- hexagonal Au6 In1 Sb1 (P-6m2): DFT-r2SCAN (remark: doubtful: it relaxed to a cell whose proportions differ from the given one's by over 8%) heat of formation -0.01 eV atom⁻¹
- monoclinic F8 Mg1 Sb2 (C2/m), nanosheet, 1 ML: rVV10 E_vac − E_VBM 7.08 eV
- wurtzite CdO (P63mc), (11-20) surface, 7.2 Å film: DFT-PBEsol EA 5.28 eV
- Co1 Pt4, (10-11)-oriented slab, around 7 Å thick, {733} surface in the parent cubic setting: DFT-PBEsol mean density of states in a window of roughly ±0.2 eV centred on E_F 1.484 states/eV per atom, spin polarization around the Fermi energy -17.08 %, max. atomic spin moment m_s 2.006 Bohr magnetons
- rhombohedral O7 S1 Sn4 (R3): DFT-PBEsol onset of the high-absorption region (α ≥ 10/μm) 2.688 eV, R(589 nm) 21.21 %, RI at 589 nm 2.664, RI at 193 nm 2.340, extinction coefficient at 193 nm 1.002
- YScPd2 (Fm-3m), neutral Pd-on-Y antisite, 32-atom cell, from the pure elements: DFT-PBEsol (remark: doubtful) defect formation enthalpy ΔH_f 0.67 eV
- orthorhombic B3 Hf2 (Cmcm), Ga_B (site 3 of 3), on 1 of 30 sublattice sites: DFT-HSE06 (remark: doubtful: it includes the strain energy of another functional's geometry) ΔE_sub 2.02 eV
- cubic Br6 Rb2 Re1(110) surface (Fm-3m), 11.1 Å thick: DFT-HSE06 (remark: not the ground state) mean nearest-neighbor separation 2.758 Å, height difference between the highest and lowest nuclei in the film 11.01 Å, minimum interatomic distance 2.491 Å